DFT results

Hf₃Zr₃CoAs₂ (space group #189) by DFT-r2SCAN → ε″ (interband, 3 eV) 14, ε″ (interband, 5 eV) 11
V₃MoCr₂ (space group #123) by DFT-r2SCAN → ε″ (interband, 3 eV) 28, ε″ (interband, 5 eV) 11
Ca₂Co₂RhIr₂B₄ (space group #69) by DFT-r2SCAN → ε″ (interband, 3 eV) 10, ε″ (interband, 5 eV) 8.5
MnNiIrAl (space group #216) by DFT-r2SCAN → ε″ (interband, 0.5 eV) 41, ε″ (interband, 0.75 eV) 30, ε″ (interband, 1 eV) 16, ε″ (interband, 1.25 eV) 15, ε″ (interband, 1.5 eV) 20, ε″ (interband, 2 eV) 20
PtCu2Au (space group Pmmm) by DFT-r2SCAN → ε″ (interband, 0.5 eV) 38, ε″ (interband, 0.75 eV) 25, ε″ (interband, 1 eV) 22, ε″ (interband, 1.25 eV) 22, ε″ (interband, 1.5 eV) 23, ε″ (interband, 2 eV) 20
Zr₂Zn₂Al (space group #127) by DFT-r2SCAN → ε″ (interband, 3 eV) 12, ε″ (interband, 5 eV) 10
Cu₂Au₄Zn₅ (space group #10) by DFT-r2SCAN → ε″ (interband, 0.5 eV) 79, ε″ (interband, 0.75 eV) 41, ε″ (interband, 1 eV) 26, ε″ (interband, 1.25 eV) 17, ε″ (interband, 1.5 eV) 15, ε″ (interband, 2 eV) 17
Ba₂Mg₃Pt₂ (space group #12) by DFT-r2SCAN → ε″ (interband, 0.5 eV) 55, ε″ (interband, 0.75 eV) 43, ε″ (interband, 1 eV) 33, ε″ (interband, 1.25 eV) 28, ε″ (interband, 1.5 eV) 20, ε″ (interband, 2 eV) 12
HfZr2C3 (space group C2/m) by DFT-r2SCAN → ε″ (interband, 3 eV) 10, ε″ (interband, 5 eV) 9.8
MgCu₄Bi (space group #216) by DFT-r2SCAN → ε″ (interband, 0.5 eV) 7.6, ε″ (interband, 0.75 eV) 48, ε″ (interband, 1 eV) 56, ε″ (interband, 1.25 eV) 48, ε″ (interband, 1.5 eV) 39, ε″ (interband, 2 eV) 22
YAuSi2 (space group P21/m) by DFT-r2SCAN → ε″ (interband, 3 eV) 17, ε″ (interband, 5 eV) 8.4
K₂CdTl₃ (space group #8) by DFT-r2SCAN → ε″ (interband, 3 eV) 10, ε″ (interband, 5 eV) 2.2
SrIrSb2 (space group Cmcm) by r2SCAN+rVV10 → ε″ (interband, 0.5 eV) 48, ε″ (interband, 0.75 eV) 40, ε″ (interband, 1 eV) 27, ε″ (interband, 1.25 eV) 18, ε″ (interband, 1.5 eV) 14, ε″ (interband, 2 eV) 13
PdPtSe₂ (space group #115) by DFT-r2SCAN → ε″ (interband, 3 eV) 13, ε″ (interband, 5 eV) 7.4
Mg2AlSi2 (space group P-1) by DFT-r2SCAN → ε″ (interband, 0.5 eV) 53, ε″ (interband, 0.75 eV) 37, ε″ (interband, 1 eV) 30, ε″ (interband, 1.25 eV) 23, ε″ (interband, 1.5 eV) 22, ε″ (interband, 2 eV) 26
Sr₂Cu₄AuGe₃ (space group #115) by DFT-r2SCAN → ε″ (interband, 3 eV) 7.4, ε″ (interband, 5 eV) 6.5
ZrNiGa₂ (space group #63) by DFT-r2SCAN → ε″ (interband, 0.5 eV) 20, ε″ (interband, 0.75 eV) 21, ε″ (interband, 1 eV) 23, ε″ (interband, 1.25 eV) 33, ε″ (interband, 1.5 eV) 30, ε″ (interband, 2 eV) 18
Ir3InGa2 (space group P4/mmm) by DFT-r2SCAN → ε″ (interband, 0.5 eV) 36, ε″ (interband, 0.75 eV) 22, ε″ (interband, 1 eV) 16, ε″ (interband, 1.25 eV) 13, ε″ (interband, 1.5 eV) 14, ε″ (interband, 2 eV) 15
Zr₄PdZn (space group #123) by DFT-r2SCAN → ε″ (interband, 0.5 eV) 50, ε″ (interband, 0.75 eV) 44, ε″ (interband, 1 eV) 38, ε″ (interband, 1.25 eV) 32, ε″ (interband, 1.5 eV) 30, ε″ (interband, 2 eV) 25
TiW₂Ir₉ (space group #123) by DFT-r2SCAN → ε″ (interband, 0.5 eV) 26, ε″ (interband, 0.75 eV) 36, ε″ (interband, 1 eV) 35, ε″ (interband, 1.25 eV) 44, ε″ (interband, 1.5 eV) 37, ε″ (interband, 2 eV) 50
BiSc6Se2S3 (space group C2/m) by DFT-r2SCAN → ε″ (interband, 0.5 eV) 58, ε″ (interband, 0.75 eV) 24, ε″ (interband, 1 eV) 11, ε″ (interband, 1.25 eV) 12, ε″ (interband, 1.5 eV) 16, ε″ (interband, 2 eV) 9.5
Ca₃Mg₇Rh₄ (space group #12) by DFT-r2SCAN → ε″ (interband, 3 eV) 8.9, ε″ (interband, 5 eV) 2.4
Rb₉Au₃O₂ (space group #164) by DFT-r2SCAN → ε″ (interband, 3 eV) 1.3, ε″ (interband, 5 eV) 4.7
TaNb₂Ir₃ (space group #123) by DFT-r2SCAN → ε″ (interband, 3 eV) 27, ε″ (interband, 5 eV) 14
ScZrB₂₄ (space group #166) by DFT-r2SCAN → ε″ (interband, 0.5 eV) 45, ε″ (interband, 0.75 eV) 15, ε″ (interband, 1 eV) 11, ε″ (interband, 1.25 eV) 6.3, ε″ (interband, 1.5 eV) 3.2, ε″ (interband, 2 eV) 3.0
Hf₄AlC₂S (space group #187) by DFT-r2SCAN → ε″ (interband, 3 eV) 13, ε″ (interband, 5 eV) 8.9
TiVCAs (space group #164) by DFT-r2SCAN → ε″ (interband, 3 eV) 13, ε″ (interband, 5 eV) 13
TaNi₂B₂ (space group #36) by DFT-r2SCAN → ε″ (interband, 3 eV) 15, ε″ (interband, 5 eV) 9.5
ScPt₂Sn (space group #59) by DFT-r2SCAN → ε″ (interband, 3 eV) 14, ε″ (interband, 5 eV) 9.9
TiPd₁₂Cu₃ (space group #123) by DFT-r2SCAN → ε″ (interband, 3 eV) 14, ε″ (interband, 5 eV) 5.6
La2Ru2Zn2C (space group C2/m) by DFT-r2SCAN → ε″ (interband, 0.5 eV) 54, ε″ (interband, 0.75 eV) 45, ε″ (interband, 1 eV) 38, ε″ (interband, 1.25 eV) 30, ε″ (interband, 1.5 eV) 23, ε″ (interband, 2 eV) 20
YAgAs₂ (space group #62) by DFT-r2SCAN → ε″ (interband, 0.5 eV) 13, ε″ (interband, 0.75 eV) 12, ε″ (interband, 1 eV) 14, ε″ (interband, 1.25 eV) 19, ε″ (interband, 1.5 eV) 19, ε″ (interband, 2 eV) 20